First-principles data

- clean Si-Co-Si trilayer-terminated CoSi2(111), I atom (bonded to Co and Si of the surface) of reacted HfI4 (split into HfI3 (on Co and Si) and I (on Co and Si)), adsorption density 0.91 nm⁻²: r²SCAN+rVV10 (remark: other products may be lower) adsorbate–surface I–Co bond length 2.66 angstrom, adsorbate–surface I–Si bond length 2.69 angstrom, z coordinate relative to the highest non-hydrogen atom of the slab without adsorbate 2.1 angstrom